Simulation summary

Ca1 O4 Pd3 in Pm-3n
functional: DFT (r2SCAN)
modulus of rigidity: 61 GPa
modulus of elasticity in tension: 164 GPa

Cs2 Mg2 O12 Pt1 Sb2 Ti1 in P312
functional: DFT (r2SCAN)
crystal elongation from the Wulff construction: 1
flatness of the Wulff construction: 2.66
Wulff area fraction of the main facet family: 53 %
average surface energy of the equilibrium crystal shape: 0.56 J/m^2
formation energy of a 5-nanometer particle: -1.983 eV/atom
equilibrium crystal shape (ECS) sphericity Ψ: 0.78

Ga5 Ir2 Sc5 in Immm, (130) face
functional: DFT (r2SCAN)
remark: on (130), nearest to Sc
kinetic barrier to dissociation of surface-bound H2 with the r2SCAN meta-GGA: 0.11 eV
H2 dissociation TS energy (r2SCAN): -0.11 eV

As2 Ba2 Ca1 in P2_1/c
functional: r²SCAN+rVV10
mass density: 4.39 g/cm^3
signed distance to the hull of all other phases (positive above): 4 meV per atom
cohesion energy: 3.94 eV/atom

Bi1 Th3 in P4/nmm
functional: DFT (r2SCAN)
magnetic moment per atom: 0.0 μB/atom

B1 O2 Tl1 in R-3
functional: DFT (r2SCAN)
B0: 16 GPa

Bi1 C1 La3 in Pm-3m
functional: r²SCAN+rVV10
cell volume per atom: 28 Å³ per atom

Ho2Ge2O7 pyrogermanate
functional: hybrid DFT (HSE06)
remark: 4f levels left out
calculated direct band gap: 5.77 eV